Calculations on MgZnO2 in space group Pmc2₁ doped to 2.6×10²¹ cm⁻³ with H on the O sublattice (6.25% of sites) (ordered alloy, periodic array of neutral dopants, site beside 2 Mg and 2 Zn, at the undoped r2SCAN lattice, site symmetry m, no spin-orbit coupling) with LAK on r2SCAN geometries (remark: not checked against measurements; another form is close in energy, and other methods may prefer it) yield a shift caused by doping in the lowest of the levels split from the top of the valence band of -0.520 eV, a weight of the lowest split VBM level in the spectral function of 9 %, an energy of the second-lowest VBM-derived level in the doped crystal relative to the undoped VBM of -0.094 eV, a share of the valence-band-edge spectral weight in the second-lowest split level of 71 %, a ΔE on doping of the third-lowest level into which the VB edge splits of 5.081 eV and a share of spectral weight in the third-lowest sublevel of the split VBM of 7 %.

With HSE06 on r2SCAN geometries, we obtain for BP (space group F-43m) doped with Cd to 2.7×10²¹ cm⁻³ (6.25% substitution of B) (periodically doped with neutral impurities, r2SCAN cell parameters from before doping, excluding SOC) (remark: not checked against measurements; its carriers are neither clearly free nor bound; the valence band edge is ill-defined) a shift caused by doping in the lowest of the levels split from the top of the valence band of -1.097 eV, a weight of the lowest split VBM level in the spectral function of 34 %, an energy of the second-lowest VBM-derived level in the doped crystal relative to the undoped VBM of 0.822 eV and a share of the valence-band-edge spectral weight in the second-lowest split level of 58 %.

With TASK on r2SCAN geometries, we obtain for heavily doped Si (Fd-3m) with V substituting for 1.56% of the host atoms (7.7×10²⁰ cm⁻³) (periodically doped with neutral impurities, r2SCAN cell parameters from before doping, excluding SOC) (remark: not checked against measurements; its carriers are neither clearly free nor bound; the valence band edge is ill-defined) a dopant-induced shift ΔE of the lowest-lying sublevel of the minority-spin valence-band edge of -0.589 eV, a spectral weight of the lowest-energy component of the split valence band maximum in the minority-spin channel of 14 %, a doping-induced shift of the second-lowest level of the split valence band edge (minority spin) of 0.109 eV and a host VBM character of the second-lowest VBM-derived minority-spin level of 81 %.

With r²SCAN, we obtain for bulk GaN (P63mc) in which arsenic occupies 2.78% of the nitrogen positions (impurity density 1.2×10²¹ cm⁻³) (periodically doped with neutral impurities, r2SCAN cell parameters from before doping, excluding SOC) (remark: not checked against measurements; the valence band edge is ill-defined) a shift caused by doping in the lowest of the levels split from the top of the valence band of -0.192 eV, a weight of the lowest split VBM level in the spectral function of 60 %, an energy of the second-lowest VBM-derived level in the doped crystal relative to the undoped VBM of 0.541 eV and a share of the valence-band-edge spectral weight in the second-lowest split level of 35 %.

Calculations on BAs (space group F-43m) doped with Mg to 2.3×10²¹ cm⁻³ (6.25% substitution of B) (periodically doped with neutral impurities, r2SCAN cell parameters from before doping, excluding SOC) with r²SCAN (remark: not checked against measurements) yield a shift caused by doping in the lowest of the levels split from the top of the valence band of -1.206 eV, a weight of the lowest split VBM level in the spectral function of 18 %, an energy of the second-lowest VBM-derived level in the doped crystal relative to the undoped VBM of 0.398 eV and a share of the valence-band-edge spectral weight in the second-lowest split level of 77 %.

With LAK on r2SCAN geometries, we obtain for bulk GaN (P63mc) in which manganese occupies 2.78% of the gallium positions (impurity density 1.2×10²¹ cm⁻³) (non-SOC calculation, ordered array of charge-neutral dopants, undoped r2SCAN cell parameters, dopant point group 3m) (remark: not checked against measurements) an energy shift on doping of the lowest component of the split valence band maximum in the majority-spin channel of -0.103 eV, a spectral weight, lowest split VBM level (majority spin) of 81 %, an energy of the second-lowest majority-spin VBM-derived level relative to the undoped VBM of 1.261 eV and a spectral weight of the second-lowest-energy component of the split valence band maximum in the majority-spin channel of 15 %.

Calculations on MgZnO2 in space group Pmc2₁ doped to 1.3×10²¹ cm⁻³ with Ta on the Mg sublattice (6.25% of sites) (ordered alloy, periodic array of neutral dopants, at the undoped r2SCAN lattice, site symmetry 1, no spin-orbit coupling) with HSE06 on r2SCAN geometries (remark: not checked against measurements; another form is close in energy, and other methods may prefer it) yield a shift caused by doping in the lowest of the levels split from the top of the valence band of -0.235 eV, a weight of the lowest split VBM level in the spectral function of 18 %, an energy of the second-lowest VBM-derived level in the doped crystal relative to the undoped VBM of 0.003 eV and a share of the valence-band-edge spectral weight in the second-lowest split level of 57 %.

Calculations on Si (Fd-3m) with Mg on 1.56% of the Si sites (7.7×10²⁰ cm⁻³) (periodic array of neutral dopants, at the undoped r2SCAN lattice, no spin-orbit coupling) with r²SCAN (remark: not checked against measurements; its carriers are neither clearly free nor bound; the valence band edge is ill-defined) yield a dopant-induced shift ΔE of the lowest-lying sublevel of the minority-spin valence-band edge of -0.367 eV, a spectral weight of the lowest-energy component of the split valence band maximum in the minority-spin channel of 47 %, a doping-induced shift of the second-lowest level of the split valence band edge (minority spin) of 0.502 eV and a host VBM character of the second-lowest VBM-derived minority-spin level of 51 %.

Calculations on cerium-doped cubic-phase SrTiO3 (Pm-3m) (Ce on 3.7% of Ti sites, 6.2×10²⁰ Ce atoms per cm³) (periodically doped with neutral impurities, r2SCAN cell parameters from before doping, excluding SOC) with r²SCAN (remark: not checked against measurements; forms that distort the whole host were lower) yield a shift caused by doping in the lowest of the levels split from the top of the valence band of -0.082 eV, a weight of the lowest split VBM level in the spectral function of 7 %, an energy of the second-lowest VBM-derived level in the doped crystal relative to the undoped VBM of -0.021 eV and a share of the valence-band-edge spectral weight in the second-lowest split level of 92 %.

Calculations on Zn2SnO4 (P4122) with Ta on 12.5% of the Zn sites (3.1×10²¹ cm⁻³) (periodic array of neutral dopants, site beside 6 O, at the undoped r2SCAN lattice, site symmetry 1, no spin-orbit coupling) with LAK on r2SCAN geometries (remark: not checked against measurements; its carriers are neither clearly free nor bound) yield an energy shift on doping of the lowest component of the split valence band maximum in the majority-spin channel of -0.235 eV, a spectral weight, lowest split VBM level (majority spin) of 13 %, an energy of the second-lowest majority-spin VBM-derived level relative to the undoped VBM of -0.093 eV, a spectral weight of the second-lowest-energy component of the split valence band maximum in the majority-spin channel of 15 %, a doping shift of level 3 (counted upward in energy) of the split VBM, majority spin of -0.023 eV and a third-lowest split VB-edge level spectral weight, majority spin of 35 %.

Calculations on InGaZnO4 (R3m) with I on 1.56% of the O sites (7.7×10²⁰ cm⁻³) (crystal with Ga and Zn in separate layers, periodic array of neutral dopants, site beside 1 Ga and 3 Zn, at the undoped r2SCAN lattice, no spin-orbit coupling) with r²SCAN (remark: not checked against measurements) yield a shift caused by doping in the lowest of the levels split from the top of the valence band of -0.196 eV, a weight of the lowest split VBM level in the spectral function of 25 %, an energy of the second-lowest VBM-derived level in the doped crystal relative to the undoped VBM of 0.002 eV and a share of the valence-band-edge spectral weight in the second-lowest split level of 59 %.

Calculations on SiGe (F-43m) with Cd on 6.25% of the Si sites (1.5×10²¹ cm⁻³) (ordered alloy, periodic array of neutral dopants, at the undoped r2SCAN lattice, no spin-orbit coupling) with LAK on r2SCAN geometries (remark: not checked against measurements; its carriers are neither clearly free nor bound; the valence band edge is ill-defined) yield a shift caused by doping in the lowest of the levels split from the top of the valence band of -0.695 eV, a weight of the lowest split VBM level in the spectral function of 29 %, an energy of the second-lowest VBM-derived level in the doped crystal relative to the undoped VBM of 0.576 eV and a share of the valence-band-edge spectral weight in the second-lowest split level of 67 %.

With r²SCAN, we obtain for InN (P63mc) with Ge on 6.25% of the In sites (2.0×10²¹ cm⁻³) (periodic array of neutral dopants, at the undoped r2SCAN lattice, no spin-orbit coupling) (remark: not checked against measurements) a shift caused by doping in the lowest of the levels split from the top of the valence band of -0.578 eV, a weight of the lowest split VBM level in the spectral function of 7 %, an energy of the second-lowest VBM-derived level in the doped crystal relative to the undoped VBM of -0.042 eV and a share of the valence-band-edge spectral weight in the second-lowest split level of 84 %.

Calculations on 2H-phase WS2 (P63/mmc) with 4.17% Hf-for-W substitution (dopant concentration 7.7×10²⁰ cm⁻³) (bulk layered material, ordered neutral dopants, lattice constants fixed at pristine r2SCAN+rVV10 values, SOC neglected) with LAK on r2SCAN+rVV10 geometries (remark: not checked against measurements; its carriers just fill a band of the ordered array, and might be free in a random alloy) yield a shift caused by doping in the lowest of the levels split from the top of the valence band of -0.752 eV, a weight of the lowest split VBM level in the spectral function of 10 %, an energy of the second-lowest VBM-derived level in the doped crystal relative to the undoped VBM of 0.149 eV and a share of the valence-band-edge spectral weight in the second-lowest split level of 88 %.

Calculations on Zn2SnO4 (P4122):H_O 6.25%, 3.1×10²¹ cm⁻³ (dopants neutral and periodically repeated, neighbours 3 Zn and 1 Sn, cell held at the undoped r2SCAN lattice, Wyckoff site symmetry 1, SOC off) with r²SCAN (remark: not checked against measurements; its carriers are neither clearly free nor bound) yield a shift caused by doping in the lowest of the levels split from the top of the valence band of -0.125 eV, a weight of the lowest split VBM level in the spectral function of 24 %, an energy of the second-lowest VBM-derived level in the doped crystal relative to the undoped VBM of 0.029 eV and a share of the valence-band-edge spectral weight in the second-lowest split level of 50 %.

With r²SCAN, we obtain for C-doped InP (F-43m, 3.1×10²⁰ cm⁻³, 1.56% of In sites substituted) (neutral dopant array, unrelaxed cell (undoped r2SCAN+rVV10 lattice), site symmetry 3m, SOC off) (remark: not checked against measurements; another form is close in energy, and other methods may prefer it) an energy shift on doping of the lowest component of the split valence band maximum in the majority-spin channel of -0.090 eV, a spectral weight, lowest split VBM level (majority spin) of 15 %, an energy of the second-lowest majority-spin VBM-derived level relative to the undoped VBM of -0.011 eV, a spectral weight of the second-lowest-energy component of the split valence band maximum in the majority-spin channel of 63 %, a doping shift of level 3 (counted upward in energy) of the split VBM, majority spin of 0.300 eV and a third-lowest split VB-edge level spectral weight, majority spin of 15 %.

With HSE06 on r2SCAN geometries, we obtain for P-4m2 InAlP2 doped with 1.4×10²¹ cm⁻³ C (12.5% of the Al sites) (ordered-alloy crystal, periodically repeated neutral dopant, fixed undoped r2SCAN cell, mirror-only (m) site, no spin–orbit coupling) (remark: not checked against measurements; another form is close in energy, and other methods may prefer it; the valence band edge is ill-defined) an energy shift on doping of the lowest component of the split valence band maximum in the majority-spin channel of 0.021 eV, a spectral weight, lowest split VBM level (majority spin) of 45 %, an energy of the second-lowest majority-spin VBM-derived level relative to the undoped VBM of 0.100 eV, a spectral weight of the second-lowest-energy component of the split valence band maximum in the majority-spin channel of 12 %, a doping shift of level 3 (counted upward in energy) of the split VBM, majority spin of 0.560 eV and a third-lowest split VB-edge level spectral weight, majority spin of 25 %.

Calculations on cubic SrTiO3 (Pm-3m) with Ta at 6.25% of the Ti positions and a dopant density of 1.0 × 10²¹ /cm³ (periodically doped with neutral impurities, r2SCAN cell parameters from before doping, excluding SOC) with HSE06 on r2SCAN geometries (remark: not checked against measurements; forms that distort the whole host were lower) yield a shift caused by doping in the lowest of the levels split from the top of the valence band of -0.183 eV, a weight of the lowest split VBM level in the spectral function of 10 %, an energy of the second-lowest VBM-derived level in the doped crystal relative to the undoped VBM of -0.066 eV and a share of the valence-band-edge spectral weight in the second-lowest split level of 89 %.

Calculations on 2H-phase MoTe2 (P63/mmc) with 4.17% Ti-for-Mo substitution (dopant concentration 5.4×10²⁰ cm⁻³) (bulk, neutral dopants in a periodic supercell, pristine r2SCAN+rVV10 lattice constants, C2v site symmetry, SOC neglected) with LAK on r2SCAN+rVV10 geometries (remark: not checked against measurements; another form is close in energy, and other methods may prefer it) yield a dopant-induced shift ΔE of the lowest-lying sublevel of the minority-spin valence-band edge of -0.292 eV, a spectral weight of the lowest-energy component of the split valence band maximum in the minority-spin channel of 19 %, a doping-induced shift of the second-lowest level of the split valence band edge (minority spin) of -0.147 eV, a host VBM character of the second-lowest VBM-derived minority-spin level of 8 %, a shift on doping of the third-lowest level into which the valence band edge splits, minority spin of 0.041 eV and a share of the valence band edge spectral weight carried by its third-lowest sublevel, minority spin of 27 %.

Calculations on 2H-phase MoSe2 (P63/mmc) with 4.17% Sn-for-Mo substitution (dopant concentration 6.7×10²⁰ cm⁻³) (bulk layered material, ordered neutral dopants, lattice constants fixed at pristine r2SCAN+rVV10 values, SOC neglected) with LAK on r2SCAN+rVV10 geometries (remark: not checked against measurements; the valence band edge is ill-defined) yield a dopant-induced shift ΔE of the lowest-lying sublevel of the minority-spin valence-band edge of -0.227 eV, a spectral weight of the lowest-energy component of the split valence band maximum in the minority-spin channel of 43 %, a doping-induced shift of the second-lowest level of the split valence band edge (minority spin) of 0.040 eV and a host VBM character of the second-lowest VBM-derived minority-spin level of 45 %.

Calculations on 4H-SiC (P63mc) with S on 6.25% of the Si sites (3.0×10²¹ cm⁻³) (periodic array of neutral dopants, site beside 4 C (quasi-cubic), at the undoped r2SCAN lattice, site symmetry m, no spin-orbit coupling) with HSE06 on r2SCAN geometries (remark: not checked against measurements) yield a shift caused by doping in the lowest of the levels split from the top of the valence band of -0.076 eV, a weight of the lowest split VBM level in the spectral function of 44 %, an energy of the second-lowest VBM-derived level in the doped crystal relative to the undoped VBM of 0.151 eV and a share of the valence-band-edge spectral weight in the second-lowest split level of 37 %.

Calculations on cubic SrTiO3 (Pm-3m) with Mo at 12.5% of the Ti positions and a dopant density of 2.1 × 10²¹ /cm³ (periodically doped with neutral impurities, r2SCAN cell parameters from before doping, excluding SOC) with r²SCAN (remark: not checked against measurements; its carriers are neither clearly free nor bound) yield an energy shift on doping of the lowest component of the split valence band maximum in the majority-spin channel of -0.254 eV, a spectral weight, lowest split VBM level (majority spin) of 23 %, an energy of the second-lowest majority-spin VBM-derived level relative to the undoped VBM of -0.084 eV and a spectral weight of the second-lowest-energy component of the split valence band maximum in the majority-spin channel of 76 %.

Calculations on ZnO (P63mc) with Ge on 6.25% of the Zn sites (2.6×10²¹ cm⁻³) (periodic array of neutral dopants, at the undoped r2SCAN lattice, site symmetry m, no spin-orbit coupling) with TASK on r2SCAN geometries (remark: not checked against measurements) yield a shift caused by doping in the lowest of the levels split from the top of the valence band of -0.189 eV, a weight of the lowest split VBM level in the spectral function of 18 %, an energy of the second-lowest VBM-derived level in the doped crystal relative to the undoped VBM of -0.050 eV, a share of the valence-band-edge spectral weight in the second-lowest split level of 36 %, a ΔE on doping of the third-lowest level into which the VB edge splits of 0.010 eV and a share of spectral weight in the third-lowest sublevel of the split VBM of 12 %.

With LAK on r2SCAN geometries, we obtain for heavily titanium-doped 3C-SiC (F-43m, doping concentration 1.5×10²¹ cm⁻³, 3.12% C-site substitution) (non-SOC calculation, ordered array of charge-neutral dopants, undoped r2SCAN cell parameters, dopant point group 3m) (remark: not checked against measurements) a shift caused by doping in the lowest of the levels split from the top of the valence band of -0.232 eV, a weight of the lowest split VBM level in the spectral function of 76 %, an energy of the second-lowest VBM-derived level in the doped crystal relative to the undoped VBM of 1.079 eV and a share of the valence-band-edge spectral weight in the second-lowest split level of 12 %.